First-principles data

1. wurtzite AlN (P6₃mc), pair made of calcium replacing aluminum and a nitrogen-site vacancy (Ca_Al–V_N), total spin moment of 1 μB in the -1 charge state and 0 μB in the -2 charge state: HSE06 (remark: such energies were too low in their lab check) vertical photoionisation energy for electron release from charge state -2 1.13 eV, vertical emission energy for radiative hole capture at charge state -2 4.47 eV
2. gaseous GaMe(NHtBu), name: (tert-butylamido)(methyl)gallium: G0W0@ωB97X-D3(BJ)//ωB97X-D3(BJ) (remark: not checked against measurements) IE of occupied level 19, numbered from the top with degenerate levels merged 25.4 eV, IE of occupied level 20, numbered from the top with degenerate levels merged 25.4 eV, IE of occupied level 21, numbered from the top with degenerate levels merged 27.1 eV, IE of occupied level 22, numbered from the top with degenerate levels merged 27.1 eV
3. amorphous multicomponent oxide with In, Ga and Zn cations in a mole ratio of 10:1:1, O atom (of a hydroxyl; neighbours In at 2.25 Å (which has 6 O), In at 2.27 Å (6 O), In at 2.28 Å (6 O); H at 0.983 Å; 0.98 Å from the defect) at interstitial H (charge +1; as a hydroxyl; nearest metals In at 2.8 Å, In at 2.9 Å, In at 2.9 Å, In at 3.0 Å and In at 3.0 Å): LAK with a full core hole on r2SCAN geometries (remark: such values missed their lab check; a learned potential made the glass; includes a lasting rearrangement of the glass) shift in the O K-edge absorption threshold with respect to the same atom without the defect 1.75 eV, O K-edge absorption centroid shift relative to the same atom without the defect 1.18 eV
4. reaction Rh(CH2CHCHCH2)(Cp)* → Rh(CH2CHCHCH)(Cp)* + H* on Rh(100): rev-vdW-DF2 (remark: it probably has a faster way to split) stretched C-H bond length in the TS geometry (bond breaking) 1.57 Å, modulus of the imaginary harmonic frequency of the transition structure on a rigid slab 786 cm-1, net QTAIM charge on the adsorbate in the transition state -0.30 e, zero-point energy contribution to the forward activation barrier -0.07 eV
5. the gas-phase protolysis W(NH2)3Br2 + NH3 → W(NH2)4Br + HBr: PBE0-D3(BJ)//ωB97X-D3(BJ) (remark: the same calculation in ωB97M-V missed its lab check on activation energies; the saddle lies below the separated products; strong spin-orbit coupling is left out) enthalpy of activation at 298 K (doublet pathway, from separated reactants) 31.8 kJ mol⁻¹
6. chlorinated rutile TiO2(110), with 2.6 terminal Cl and 2.6 bridging Cl per nm², C atom (bonded to H and 2 O) of intact adsorbed HCOOH, at a coverage of 0.87/nm²: r2SCAN ΔSCF on r2SCAN+rVV10 geometries (remark: its lab check passed, but had no case like this; less sure, as electrons probably drifted into a level that the hole pulls down) BE(C 1s) relative to E_vac of the surface prior to adsorption (single-line experimental calibration) 295.49 eV
7. reaction of SiI₃CH₃ with HI to form SiI₄ and CH₄ in the gas phase: PW6B95-D3(BJ)//ωB97X-D3(BJ) (remark: the same calculation in ωB97M-V missed its lab check on activation energies) ΔH‡(298 K) relative to separated reactants on the singlet surface 200.8 kJ mol⁻¹
8. free-standing monolayer 1H-MoS₂ with three empty S columns encircling one ring and one adsorbed Nb atom: RPBE on r2SCAN+rVV10 geometries (remark: not checked against measurements; leaving the opening costs more) energy barrier for passing through the monolayer from the landing site 2.53 eV
9. a-HfO₂-coated a-SiO₂, Hf atom (bonded to 5 O at 1.95 to 2.42 Å and 1 F at 2.17 Å; bonded to the added F; 0.7 Å into the amorphous HfO2 from the interface) at an O vacancy with added F (charge +1; 1.2 Å into the amorphous HfO2 from the interface) in a stack: r2SCAN ΔSCF on HSE06 geometries (remark: atoms' shifts narrowly missed their lab check; one small model of the interface; includes a wider rearrangement of the stack; the frozen core made Hf's shifts 21% too large in test molecules) Hf 4f binding energy shift relative to the average inside the defect-free amorphous HfO₂ 0.53 eV
10. prereaction complex for the ligand exchange HfH₃(CH₃O)(g) + BH₃(g) → HfH₄(g) + BH₂OCH₃(g), singlet state: ωB97X-D3(BJ) Hf-O internuclear distance for the bond broken in going from reactants to products 1.89 Å, Mayer bond order (MBO) of the Hf–O bond cleaved during the reaction 1.16, B-H internuclear distance for the bond broken in going from reactants to products 1.26 Å, Mayer bond order (MBO) of the B–H bond cleaved during the reaction 0.68, Hf-H internuclear distance for the bond formed in going from reactants to products 2.11 Å, MBO(Hf–H) for the bond formed during the reaction 0.29
11. fluorinated cubic bixbyite Y₂O₃(111) (initial bridging F density 3.1 nm⁻²) at an adsorbed HF coverage of 3.1 nm⁻², removal of one surface atom as YF3(g), simulation cell with a 1.94 nm² cross-section parallel to the surface: rev-vdW-DF2//r2SCAN+rVV10 (remark: not checked against measurements; a rebuilt layer, which a real surface needn't reach; an upper bound) minimum removal energy over the sites sampled, any ligands coming from the surface 7.17 eV
12. reaction TiCpCl3* → Ti(cyclo[CCHCHCHCH])Cl3* + H* on Al-terminated γ-TiAl(110) precovered with 5.8 C2H5 per nm², 1.37 nm² of surface per periodic cell: harmonic transition-state theory on RPBE//rev-vdW-DF2 (remark: the surface itself rearranges; may include a further rebuilding of the surface; may be too fast, as any rise to the separated fragments isn't counted) log10 of the reactive sticking probability at 300 °C, assuming no blocking by the layer -45.7
13. a-SiOCN (11 at.% H, Si₄₀O₄₀N₁₈C₁₀H₁₄ supercell), reaction Si-C + CH3OH → Si-OCH3 + H-C of one molecule with one Si-C bond, precursor complex at one representative site, r(Si–C) = 1.84 Å, first shell of attacked Si: 1 O + 3 C, of leaving C: 2 H + 2 Si, at 105°, 109° and 114° from the C–Si bond: r2SCAN+rVV10 (remark: the glass is a bond-switching model) Bader charge on the attacked Si atom 2.88 e, net atomic charge of the leaving C from Bader analysis -1.47 e, Bader charge of the oxygen from the molecule -1.18 e, Bader charge on the transferred H atom 0.62 e
14. monoclinic ZrO2 (P21/c), Hf on Zr's site next to interstitial O, charge -1, spin 1/2, about C1 symmetry, nucleus: Hf with 7 O at 2.05 to 2.26 Å, part of the defect, 3.23 Å from the atom with the most spin: DD-PBE0 on HSE06 geometries (remark: this charge is never the stable one) local spin population from Voronoi analysis -0.005 electrons
15. cubic BN, pair made of carbon replacing boron and oxygen replacing nitrogen (C_B–O_N), charge +1, spin 1/2, about C3v symmetry, nucleus: B with 4 N at 1.56 Å, 4.84 Å from the atom with the most spin, mean of 3 alike: HSE06 (remark: in a test radical the isotropic part was over 25% off the all-electron value) isotropic ¹¹B hyperfine coupling constant 1.10 MHz, dipolar hyperfine coupling T of ¹¹B (A∥ = a_iso + 2T) 0.26 MHz
16. amorphous In-Ga-Zn oxide (In:Ga:Zn = 2:1:2), O atom (bonded to 1 In, 1 Ga and 1 Zn; 3.01 Å from the defect) at interstitial H (charge +1; as a hydroxyl; nearest metals In at 2.6 Å, In at 2.7 Å, Ga at 2.7 Å, In at 2.8 Å and In at 3.0 Å): r²SCAN (remark: not checked against measurements; a learned potential made the glass; without the cell's charged background, about 0.2 eV higher per unit of positive charge; with the core hole its sign may differ) initial-state contribution to the O 1s binding energy shift from the average over O atoms in the defect-free film 0.25 eV, O 1s BE shift (initial state only, same atom, defective minus pristine) 0.06 eV